NiCo₂CuAl₄ (R3̄m) by r2SCAN -> volumetric mass density 6.142 g/cm³, nearest-neighbor distance averaged over all atoms 2.456 Å, cell length a 4.048 Å, lattice constant c 19.89 Å, mean bond length between the Ni site and its 8 nearest neighbours 2.474 Å
MoSn₃S₇Te (P3m1) by r2SCAN+rVV10 -> volumetric mass density 4.871 g/cm³, nearest-neighbor distance averaged over all atoms 2.568 Å, cell length a 3.611 Å, mean bond length between the Mo site and its 6 nearest neighbours 2.488 Å
In₂Ti₂Al₃Sb₇ (R3m) by r2SCAN -> volumetric mass density 4.986 g/cm³, nearest-neighbor distance averaged over all atoms 2.722 Å, cell length a 4.520 Å, lattice constant c 71.08 Å, mean bond length between the Ti site and its 4 nearest neighbours 2.781 Å
HfCu₂Zn (P4/mmm) by r2SCAN -> volumetric mass density 10.61 g/cm³, nearest-neighbor distance averaged over all atoms 2.606 Å, cell length a 3.008 Å, lattice constant c 6.414 Å, mean bond length between the Hf site and its 12 nearest neighbours 2.866 Å